Q: What does r²SCAN give for a neutral Sc vacancy (V(Sc)) in Sc5Rh2Al4 (space group #55)?
A: The change in net spin moment caused by a single vacancy is 0.00 μ_B.

Task: estimate the evGW0 result for ordered Ba0.5Ca0.5O2 (space group #2).
Answer: calculated E_g 6.17 eV